According to PET-MAD-S 1.6 (machine-learned potential), ScPtGa in Pnma, no. 62 has an average volume per atom of 17.3 Å3/atom.
According to optB86b-vdW, a sheet of TaSn3S6Se2 in Pm (1 layer) (remark: doubtful) has an E_vac − EF of 5.51 eV.
At the PBEsol+DMFT level, Zn2Cr3GaSe8 in R-3m, no. 166 (remark: not the ground state) shows a largest screened d-shell local moment in the paramagnetic phase of 3.231 Bohr magnetons and a max. d-shell μ_inst of 3.431 Bohr magnetons.
At the rev-vdW-DF2 level, a sheet of Hf2NbTe2 in I4/mmm (1 layer) (remark: doubtful) shows a cleaving energy of 0.47 J m-2.
According to r²SCAN, a neutral vanadium-on-Mo antisite (site 1 of 4) in V3Mo5N8 in P2/m, no. 10 (supercell of 32 atoms) has a density of states within about 0.4 eV of the Fermi energy of 0.324 states/eV per atom.
At the optB88-vdW level, a neutral S vacancy defect (v_S) (site 7 of 8) in NbWS4 in R3m, no. 160 (36-atom supercell, referenced to the pure elements) (remark: doubtful: it includes the strain energy of another functional's geometry) shows an energy of formation of 3.81 eV.
At the r²SCAN level, a neutral Nb vacancy defect (v_Nb) in ZrNbAl4 in F-43m, no. 216 (24-atom supercell, referenced to the pure elements) shows an energy of formation of 2.91 eV.
According to PBEsol+D3(BJ), NaAgC2 (110) in P4/mmm, no. 123 (10.5 Å thick layer) (remark: doubtful: it includes the strain energy of another functional's geometry) has a surface energy per unit area of 0.36 J m-2.
According to PBEsol, the (11-20) surface of U2SbN2 in P-3m1 (5.7 Å film) has a density of states within about 0.2 eV of the Fermi energy of 1.938 states/eV per atom, an electron spin polarization in an energy window around EF of 85.41 % and a highest spin magnetic moment among all atomic sites of 1.126 Bohr magnetons.
At the WC level, the neutral B self-interstitial (B_i) in BaBAsO5 in P3_121, no. 152 (24-atom supercell, referenced to the pure elements) (remark: doubtful: it includes the strain energy of another functional's geometry) shows an energy of formation of -0.98 eV.
At the PBEsol level, V2Sn (101) in I4/mmm, no. 139 (6.1 Å thick layer) shows an E_vac − EF of 3.66 eV.
At the PBEsol+DMFT level, Fe2AgS3 (010) in P2_1/c, no. 14 (9.2 Å thick layer) shows a calculated band gap Eg of 0.00 eV.
At the PBEsol level, a (0001) slab of Au8AgZn6 (around 11 Å in thickness, indices relative to the ordered structure's axes, outermost Au exchanged for Pd) (remark: doubtful: the k-mesh, or the interpolation on it, may be too coarse) shows an E_vac − EF of 4.80 eV.
According to vdW-DF3-opt1, Zr5Ni2Pt in P-4m2, no. 115 has a density of states within about 0.4 eV of the Fermi energy of 0.950 states/eV per atom.
At the MEAM (force field) level, Fe2Mn in P-3m1 shows a polycrystalline shear modulus in the Voigt-Reuss-Hill approximation of 77.22 GPa, a Hill Young's modulus EH of 197.2 GPa, an elastic stiffness coefficient c11 of 259.5 GPa, an elastic stiffness coefficient c12 of 79.35 GPa, an elastic stiffness coefficient c13 of 83.78 GPa and an elastic stiffness coefficient c33 of 318.7 GPa.
According to PET-OMat-S (machine-learned potential), Pd10ZnCuBi2 in I4/mmm, no. 139 has a bulk modulus B of 125 GPa.
According to LDA+U, YBiV2O8 (100) in I-4m2, no. 119 (7.2 Å thick layer) has a valence band maximum below the vacuum level of 7.56 eV.
According to PBEsol, MoRu7 in P-6m2, no. 187 has an elastic stiffness coefficient c33 of 670.0 GPa, an elastic stiffness coefficient c44 of 182.1 GPa, a Poisson's ratio νH in the Hill approximation of 0.261, a longitudinal wave velocity of the polycrystalline aggregate of 6.920 km s⁻¹, a polycrystalline transverse sound velocity of 3.934 km s⁻¹ and a Debye temperature ΘD from the average sound velocity of 545.9 K.
According to LDA, substitutional Sn on the Si site (Sn_Si) in MgScAu2Si2 in Amm2, no. 38 (substitution level 1/8) has a density of states within about 0.4 eV of the Fermi energy of 0.315 states/eV per atom.
At the r2SCAN+D3(BJ) level, the neutral S self-interstitial (S_i) in PtTiNb2S8 in P3m1, no. 156 (36-atom supercell, referenced to the pure elements) shows an energy of formation of 1.55 eV.
At the PBEsol level, Zn5Se3Te2 in R3m shows a harmonic average of the effective mass of holes over crystal directions of 0.215 m_e.
At the PBEsol level, substitutional Sb on the Te site (Sb_Te) in Ga2S2Te in I4_1md, no. 109 (substitution level 1/8) shows a calculated E_gap (HOMO-LUMO) of 0.598 eV.
At the r2SCAN+D3(BJ) level, Li2HfBr6 in P-31m, no. 162 (remark: doubtful) shows an effective mass of electrons of 2.39 m_e.
According to TM, Cd4HgSeTe4 (010) in Cm, no. 8 (6.8 Å thick layer) (remark: doubtful: it includes the strain energy of another functional's geometry) has a surface energy per unit area of 0.28 J m-2.
According to DD-r2SCANH, Na2MgCl2Br2 in Cmmm, no. 65 has a calculated band gap Eg of 7.68 eV.
At the PBEsol level, Ti2WAl9 in Fmmm, no. 69 shows a density of states within about 0.4 eV of the Fermi energy of 0.300 states/eV per atom and a ΔH_mix relative to TiAl3 (I4/mmm) and WAl3 (I4/mmm) of -36.15 meV atom⁻¹.
At the PET-MAD-S 1.6 (machine-learned potential) level, substitutional Bi on the Si site (Bi_Si) (next to 5 Ir and 4 Ta) in TaIrSi in P2_1/m, no. 11 (substitution level 1/12) shows a substitution energy of 4.84 eV.
According to rVV10, a 2D sheet of WSTe in Pm, no. 6 (1 ML) has a calculated band gap Eg of 1.19 eV.
According to r²SCAN, HfNb2VC4 in I4/mmm has an average volume per atom of 11.0 Å3/atom.
According to HSE06, Ir6Pt4NiPd in P-1 has a density of states within about 0.4 eV of the Fermi energy of 0.847 states/eV per atom and a ΔH_mix relative to Ir3Pt2Ni (C2/m) and Ir3Pt2Pd (C2/m) of 1.929 meV atom⁻¹.
At the PBEsol level, the (111) surface of Mg6Si2N in Fm-3m (4.9 Å film) (remark: doubtful) shows a density of states within about 0.2 eV of the Fermi energy of 0.418 states/eV per atom.
At the r²SCAN level, a neutral Zn vacancy defect (v_Zn) (site 1 of 2) in MgCdZnO3 in P2/m, no. 10 (supercell of 24 atoms) shows a mean radial displacement of the defect's first coordination shell (positive outward) of 0.154 Å and a maximum atomic displacement in the host lattice of 0.181 Å.